Calculated properties

YCu2Sn2 (P4/nmm) by HSE06 => ΔH_f -0.42 eV/atom